Calculated properties

| compound | space group | case | theory | remark | average displacement of first-nearest-neighbor atoms away from the defect site [angstrom] | max. displacement of host atoms [angstrom] |
|---|---|---|---|---|---|---|
| orthorhombic IrRh2Al3 | Cmmm | neutral Rh-on-Al antisite defect (next to 2 Ir and 6 Rh), calculated in a cell of 24 atoms | LDA | - | 0.055 | 0.068 |
| 3C-SiC | F-43m | neutral C vacancy, 54-atom cell | PBE | - | 0.021 | 0.021 |
| tetragonal perovskite barium metatitanate | - | neutral Ti monovacancy, calculated in a cell of 30 atoms | PBEsol | - | 0.179 | 0.297 |
| trigonal In2GaSb3 | P3m1 | neutral Sb-on-In antisite defect (site 1 of 2), +2% biaxial strain in the (0001) plane (cubic {111}), 24-atom supercell | PBEsol | - | 0.103 | 0.128 |
| NaFeAs | P4/nmm | neutral Na vacancy, 24-atom cell | PBEsol | - | -0.011 | 0.101 |
| α-elemental tin | Fd-3m | neutral monovacancy, calculated in a cell of 32 atoms | r2SCAN | - | -0.539 | 0.539 |
| rhombohedral KH3F4 | R-3c | neutral F monovacancy (next to 1 H), calculated in a cell of 32 atoms | PBE | - | -0.769 | 0.769 |
| rhombohedral Sn2Ge5Si | R3m | neutral Si monovacancy, calculated in a cell of 32 atoms | r2SCAN | - | -0.470 | 1.874 |
| rhombohedral cesium dichloroiodate | R-3m | neutral Cl monovacancy, calculated in a cell of 32 atoms | LDA | - | -0.147 | 0.147 |
| orthorhombic SiGe | Imm2 | neutral Si-on-Ge antisite defect (site 5 of 5), calculated in a cell of 30 atoms | PBEsol | - | -0.038 | 0.039 |
| orthorhombic Pt2AgZn | Pmmm | neutral Pt-on-Zn antisite defect, biaxially strained by +1% in the (100) plane (tetragonal {100}), cell of 32 atoms | PBEsol | - | 0.015 | 0.035 |
| Zn6SSe5 | P3m1 | neutral Zn vacancy (site 3 of 6), 48-atom cell | PBEsol | - | -0.101 | 0.102 |
| HfGe2SiO8 | Cmmm | neutral O vacancy (next to 1 Ge, 1 Hf and 1 Si), 24-atom cell | PBEsol | - | -0.089 | 0.620 |
| monoclinic NaCo5O3F5 | Cm | neutral Co monovacancy (next to 4 F and 2 O), calculated in a cell of 28 atoms | PBE | not the ground state | 0.125 | 0.417 |
| CdI2-type nickel(IV) oxide | - | neutral Ni monovacancy, calculated in a cell of 27 atoms | PBE+D3(BJ) | - | 0.114 | 0.119 |
| tetragonal bismuth oxyselenide | I4/mmm | neutral Bi monovacancy, calculated in a cell of 25 atoms | PBE | - | 0.173 | 0.175 |
| orthorhombic CrMnO4 | Cmmm | neutral O monovacancy (next to 2 Cr and 1 Mn), calculated in a cell of 24 atoms | PBEsol | - | 0.116 | 0.181 |
| argutite (germanium(IV) oxide) | - | neutral Ge monovacancy, calculated in a cell of 24 atoms | PBE | - | 0.084 | 0.106 |
| rhombohedral Mg2SnGeO6 | R3 | neutral Mg-on-Ge antisite defect, calculated in a cell of 40 atoms | PBEsol | - | 0.132 | 0.152 |
| monoclinic InGa2As3 | Cm | neutral As monovacancy (next to 1 Ga and 3 In), +0.8% biaxial strain in the (10-10) plane (cubic {211}), 24-atom supercell | PBEsol | - | -0.182 | 0.342 |
| trigonal SnPb2CGe2 | P3m1 | neutral Ge-on-Sn antisite defect, calculated in a cell of 24 atoms | PBE | - | -0.147 | 0.147 |
| trigonal Pd6GeSi2 | P31m | neutral Si monovacancy, calculated in a cell of 27 atoms | r2SCAN | - | 0.040 | 1.706 |
| Ti4ZnSiC2 | P-6m2 | neutral Ti vacancy (site 1 of 2), 32-atom cell | PBE | - | 0.075 | 0.133 |
| indium mononitride | - | neutral N monovacancy, calculated in a cell of 36 atoms | r2SCAN | - | -0.046 | 0.051 |
| trigonal InAlAsP | P3m1 | neutral P-on-Al antisite defect, calculated in a cell of 36 atoms | r2SCAN | - | 0.041 | 0.122 |
| trigonal WMoS2Te2 | P3m1 | neutral W-on-Mo antisite defect (next to 3 S and 3 Te), calculated in a cell of 36 atoms | rev-vdW-DF2 | - | 0.000 | 0.008 |
| rhombohedral SrMgSe2 | R-3m | neutral Se monovacancy, -1.5% biaxial strain in the (0001) plane (cubic {111}), 28-atom supercell | PBEsol | - | -0.059 | 0.069 |
| KTaO3 | Pm-3m | neutral Ta vacancy, 35-atom cell | r2SCAN | - | 0.133 | 0.173 |
| monoclinic Cd6SSe5 | Cm | neutral Cd monovacancy (site 5 of 6), calculated in a cell of 24 atoms | PBE | - | -0.084 | 0.103 |
| diamond cubic Si | Fd-3m | neutral Si vacancy, 54-atom cell | PBEsol | - | -0.175 | 0.175 |
| trigonal TaMoN2 | P3m1 | neutral Mo-on-Ta antisite defect (site 2 of 2), calculated in a cell of 32 atoms | PBEsol | - | -0.004 | 0.036 |
| monoclinic Ge3SiO8 | P2 | neutral O monovacancy (site 3 of 4), calculated in a cell of 24 atoms | PBEsol | - | -0.064 | 0.463 |